We ran ωB97M-V//ωB97X-D3(BJ) on the gas-phase dissociative ionization e⁻ + SiHFBr → SiHF⁺ + Br + 2 e⁻ (remark: not checked against measurements) and found that its thermodynamic threshold energy at 0 K is 11.93 eV.
When the aqueous conversion of [BiCl5(H2O)]²⁻ (octahedral, singlet) to [BiCl5]²⁻ (square pyramidal, singlet) (mass-balanced with liquid-phase water) is calculated with PBE0-D3(BJ)/SMD//B3LYP-D4 with no outer waters (remark: not checked against measurements), the standard free energy change ΔG° at 25 °C is -5.6 kJ/mol.
We ran DFT (PBEsol) on diffusion of the Si self-interstitial along the Σ11 (113)[1-10] symmetric tilt grain boundary in fluorite CoSi2 (remark: not checked against measurements; the defect's lowest form includes an antisite, and might come apart) and found that its segregation energy referenced to the identical defect in bulk CoSi2 (negative values favor segregation) is -0.29 eV.
When the reaction Mo(CH3C(CH2)(CH3)N)((CH3)3CN)(N(CH3)2)2* → Mo((CH3)3CN)(N(CH3)2)2* + CH3C(CH2)(CH3)N* on Mo(321) is calculated with rev-vdW-DF2, the molybdenum-nitrogen distance in the activated complex (bond being broken) is 2.88 Å, the magnitude of the imaginary frequency at the transition state in the rigid-slab approximation is 63 cm⁻¹, the q_Bader(ads) at the TS is -2.20 e and the zero-point vibrational energy correction to the forward reaction barrier is -0.05 eV.
We ran HISS on Hf(i) in monoclinic hafnium oxide (spin state with total moment 1 μB for defect charge +3 and 0 μB for defect charge +2) (remark: this method missed its lab check) and found that its transition level ε(+3/+2) measured from the VBM is 4.70 eV and its transition level ε(+3/+2) measured down from the CBM is 1.88 eV.
We ran rev-vdW-DF2 on RhCl(CO)2/Rh(111) (remark: this method missed its lab check on binding energies) and found that its harmonic ΔG_ads at 200 °C, 10 Pa is -2.17 eV, its harmonic ΔG_ads at 300 °C, 10 Pa is -1.88 eV and its harmonic ΔG_ads at 400 °C, 10 Pa is -1.60 eV.
We ran HSE06 on r2SCAN geometries on an O atom (bonded to 1 In, 1 Ga and 1 Zn; to 2 In, 1 Ga and 1 Zn without the defect; 3.06 Å from the defect) at an O vacancy (charge +2; the missing O was bonded to 2 In, 1 Ga and 1 Zn; nearest metals Zn at 2.0 Å, Ga at 2.4 Å, In at 2.4 Å, In at 2.4 Å and Zn at 3.2 Å) in a-InGaZnO (In:Ga:Zn = 2:1:2) (remark: such values missed their lab check; a learned potential made the glass; includes a lasting rearrangement of the glass) and found that its electric quadrupole coupling constant C_Q of the O-17 nucleus is 2.70 MHz.
When a two-atom system of uncharged F and Al in free space (lowest potential curve found, separated-atom asymptote set to zero) is calculated with scalar-relativistic Hartree-Fock (remark: not checked against measurements), the potential energy of interaction with the atoms 0.1 Å apart is 8858.1 eV, the potential energy of interaction with the atoms 0.125 Å apart is 6222.6 eV, the potential energy of interaction with the atoms 0.15 Å apart is 4603.9 eV, the potential energy of interaction with the atoms 0.2 Å apart is 2782.0 eV, the potential energy of interaction with the atoms 0.25 Å apart is 1795.5 eV and the potential energy of interaction with the atoms 0.3 Å apart is 1195.7 eV.
We ran RPBE//rev-vdW-DF2 on the loss of one O atom from adsorbed CH3C(C)O to the Cu(111) surface, leaving CH3CC* and O* (remark: not checked against measurements) and found that its ΔrE for separately adsorbed species is 0.43 eV.
We ran ωB97M-V//PBE0-D3(BJ) on the gas-phase reaction Lu(OEt)3 → LuH(OEt)2 + MeCHO (remark: not checked against measurements) and found that its reaction enthalpy at 298 K is 224.7 kJ/mol, its ΔrG (298 K, 1 bar) is 177 kJ/mol, its ΔrG (500 K, 1 bar) is 142 kJ/mol and its ΔrG (700 K, 1 bar) is 106 kJ/mol.
When Cu substituting for Al at the Σ3 (112)[1-10] symmetric tilt grain boundary in L12 Al3Sc (one solute atom per 1.64 nm²) is calculated with RPBE (remark: not checked against measurements; the cut leaves faces that lie above the crystal's plain ones), the Rice-Wang change in work of separation per solute atom, solute left in its as-cleaved position (negative if embrittling) is 0.34 eV.
When substitution of Ti by Cl at the coherent interface formed by C54 TiSi2(001) and the O-terminated (0001) surface of α-quartz SiO2 (substituting for Ti 0.5 Å from the interface plane, towards the SiO2, one solute atom per 0.59 nm², matched at 1:1 surface cells, rotated by 0.1°, SiO2 strained by -2.9% and -3.4%, with a the shortest axis and c the longest) is calculated with r2SCAN meta-GGA (remark: not checked against measurements; an idealized interface, with no sites tried inside the SiO2; may not be fully relaxed; the solute relaxes over 1 Å off that site), the segregation energy from substitutional solution in the TiSi2 bulk (negative when the solute is bound) is -3.27 eV.